Simulation summary

[MACE-MPA-0 (machine-learned potential)] O8SSeTe2 (Cm) (remark: doubtful: the cell and its end members may not have kept one structure): energy relative to the composition-weighted average of TeSO4 and TeSeO4 in their Ima2 forms = -1.165 meV/atom